r2SCAN+rVV10 gives rock salt Zn0.67Mg0.33O with Li on 4.17% of the cation sites and compensating vacancies on 2.08% of the O sites (stress-free, one quasi-random Zn30Mg16Li2O47 cell) an ECN of O of 5.9 and a mean bond distance of O to its bonded neighbours of 2.109 angstrom.
r2SCAN+rVV10 predicts that polar orthorhombic (Pca21) Hf0.5Zr0.5O2 with La on 6.25% of the cation sites and Cl on 3.12% of the anion sites (stress-free, one quasi-random Hf15Zr15La2O62Cl2 cell) has an ECN of O of 3.3, a mean bond distance of O to its bonded neighbours of 2.147 angstrom, an ECN of Cl of 3.3 and a mean bond distance of Cl to its bonded neighbours of 2.550 angstrom.
r2SCAN+rVV10 gives layered hexagonal (held flat) Zn0.67Mg0.33O with Hf on 4.17% of the cation sites and compensating vacancies on 4.17% of the cation sites (stress-free, one quasi-random Zn28Mg16Hf2O48 cell) an ECN of O of 4.4 and a mean bond distance of O to its bonded neighbours of 2.027 angstrom.
r2SCAN+rVV10 predicts that vacancy-compensated Sr-doped Hf₀.₅Zr₀.₅O₂ in the antipolar Pbca structure, 6.25% Sr on cation sites, 3.12% V_O on O sites (Hf₁₅Zr₁₅Sr₂O₆₂ SQS supercell, one configuration, matched to the polar phase's (111) plane at -2% biaxial strain, own lowest-energy orientation) has an ECN of O of 3.3 and a mean bond distance of O to its bonded neighbours of 2.122 angstrom.
r2SCAN+rVV10 predicts that monoclinic (P21/c) ZrO2 with Al on 3.12% of the cation sites and V on 3.12% of the cation sites (stress-free, one quasi-random Zr30AlVO64 cell) has an ECN of O of 3.3 and a mean bond distance of O to its bonded neighbours of 2.113 angstrom.
r2SCAN+rVV10 predicts that monoclinic (P21/c) Hf0.5Zr0.5O2 with La on 6.25% of the cation sites and H on 3.12% of the anion sites (stress-free, one quasi-random Hf15Zr15La2O62H2 cell) has an ECN of O of 3.4, a mean bond distance of O to its bonded neighbours of 2.142 angstrom, an ECN of H of 2.8 and a mean bond distance of H to its bonded neighbours of 2.072 angstrom.
r2SCAN+rVV10 predicts that t-phase Hf₀.₂₅Zr₀.₇₅O₂ (space group P42/nmc) with 6.25 cation% Si (cell and ions relaxed to zero stress, single Zr₂₃Hf₇Si₂O₆₄ SQS cell) has an ECN of O of 3.0 and a mean bond distance of O to its bonded neighbours of 2.075 angstrom.
r2SCAN+rVV10 predicts that the antipolar Pbca phase of ZrO₂ with Si and Sn substituted on 6.25% and 6.25% of the cation sites, respectively (cell and ions relaxed to zero stress, single Zr₂₈Si₂Sn₂O₆₄ SQS cell) has an ECN of O of 3.2 and a mean bond distance of O to its bonded neighbours of 2.096 angstrom.
r2SCAN+rVV10 gives yttrium-doped Hf₀.₅Zr₀.₅O₂ in the polar Pca2_1 phase, Y on 12.5% of cation sites with compensating V_O on 3.12% of O sites (Hf₁₄Zr₁₄Y₄O₆₂ SQS supercell, one configuration, matched to the polar phase's (001) plane at 0% biaxial strain, own lowest-energy orientation) an ECN of O of 3.4 and a mean bond distance of O to its bonded neighbours of 2.144 angstrom.
r2SCAN+rVV10 predicts that the antipolar Pbca phase of HfO₂ with Ca and Ta substituted on 3.12% and 6.25% of the cation sites, respectively (cell and ions relaxed to zero stress, single Hf₂₉Ta₂CaO₆₄ SQS cell) has an ECN of O of 3.4 and a mean bond distance of O to its bonded neighbours of 2.126 angstrom.
r2SCAN+rVV10 gives the antipolar Pbca phase of ZrO₂ with Ba and Ta substituted on 3.12% and 6.25% of the cation sites, respectively (cell and ions relaxed to zero stress, single Zr₂₉Ta₂BaO₆₄ SQS cell) an ECN of O of 3.3 and a mean bond distance of O to its bonded neighbours of 2.141 angstrom.
r2SCAN+rVV10 gives non-polar orthorhombic (Pbcn) Hf0.5Zr0.5O2 with La on 3.12% of the cation sites and F on 1.56% of the anion sites (stress-free, one quasi-random Zr16Hf15LaO63F cell) an ECN of O of 2.9, a mean bond distance of O to its bonded neighbours of 2.091 angstrom, an ECN of F of 2.6 and a mean bond distance of F to its bonded neighbours of 2.235 angstrom.